{"compound": "MoO3", "space_group": "Pmc2_1", "method": "r2SCAN+rVV10", "bulk modulus [GPa]": 115}
{"compound": "V3Cr3GeSi", "space_group": "Ia-3", "method": "PBEsol", "bulk modulus [GPa]": 234}
{"compound": "Ba(IO3)2", "space_group": "C2/c", "method": "r2SCAN+rVV10", "bulk modulus [GPa]": 30}
{"compound": "LaCo4Sn3Sb9", "space_group": "P1", "method": "r2SCAN+rVV10", "bulk modulus [GPa]": 97}